Calculated properties

AM05 gives SrCaCu2O4 (strontium calcium copper oxide) (space group No. 123) (-3% isotropic strain within the (110) plane) a volume per atom of 11.8 A^3/atom. PBEsol gives MnZnS2 (manganese zinc sulfide) (space group No. 8) a volume per atom of 19.5 A^3/atom.